Hf7Ge16SiO48 (P2, no. 3) by DFT-r2SCAN => density 5.42 g/cm^3, E_hull (compound itself excluded from the hull) 100 meV/atom, cohesive energy Ec 5.78 eV per atom
gadolinium dioxycarbonate (Gd2O2(CO3)) (Pbcn, no. 60) by DFT-r2SCAN => density 6.96 g/cm^3, cohesive energy Ec 6.69 eV per atom
Ta3Ru12Ga10Ge (Amm2) by DFT-r2SCAN => density 11.41 g/cm^3, E_hull (compound itself excluded from the hull) 24 meV/atom, density of states at the Fermi level 0.23 per eV per atom
Pd6Ge2Bi (P-62m, no. 189) by r2SCAN+rVV10 => density 11.37 g/cm^3, E_hull (compound itself excluded from the hull) 84 meV/atom, cohesive energy Ec 4.52 eV per atom, density of states at the Fermi level 0.20 per eV per atom
Pt2NiAl (I4/mmm) by r2SCAN+rVV10 => density 14.63 g/cm^3, E_hull (compound itself excluded from the hull) 27 meV/atom, cohesive energy Ec 5.90 eV per atom, density of states at the Fermi level 0.64 per eV per atom
WRe4C3 (P63/mmc, no. 194) by DFT-r2SCAN => density 17.79 g/cm^3, E_hull (compound itself excluded from the hull) 72 meV/atom, cohesive energy Ec 7.66 eV per atom, density of states at the Fermi level 0.27 per eV per atom
Cs2MgBr2Cl2 (I4/mmm, no. 139) by r2SCAN+rVV10 => density 3.64 g/cm^3, E_hull (compound itself excluded from the hull) 52 meV/atom, cohesive energy Ec 3.39 eV per atom
Heusler Co2NbAl (Fm-3m) by DFT-r2SCAN => density 7.55 g/cm^3, E_hull (compound itself excluded from the hull) -123 meV/atom, cohesive energy Ec 5.33 eV per atom, density of states at the Fermi level 0.20 per eV per atom